AlCo5 (space group Cmmm, No. 65) by r2SCAN meta-GGA => bulk modulus B0 188 GPa
Ge2Zr3 (space group P4/mbm, No. 127) by r2SCAN meta-GGA => bulk modulus B0 131 GPa
B2Co3Y (space group P6/mmm, No. 191) by r2SCAN meta-GGA => bulk modulus B0 206 GPa
Hf2TaNbGe2 (space group Immm) by r2SCAN meta-GGA => bulk modulus B0 163 GPa
B3C4La4 (space group P2/m, No. 10) by r2SCAN meta-GGA => bulk modulus B0 93 GPa
Ca2Rh2Zn (space group C2/c, No. 15) by r2SCAN meta-GGA => bulk modulus B0 75 GPa
Ga2RuZr6 (space group P-62m, No. 189) by r2SCAN meta-GGA => bulk modulus B0 114 GPa
PdTa4W3 (space group Pmmm, No. 47) by r2SCAN meta-GGA => bulk modulus B0 248 GPa